Computed values

PBEsol (partly with r2SCAN force constants) + T-matrix and Boltzmann transport predicts that Er on the Sn site in rutile SnO₂ (space group P4₂/mnm, tetragonal) (charge state -1, free-carrier scattering neglected, defect concentration 1 × 10²⁰ cm⁻³, directionally averaged) (remark: the same calculation in r2SCAN missed its lab check on dopants that give free carriers) has a LTC at 300 K with the defect modelled solely by its mass difference ΔM of 36.0 W/m-K.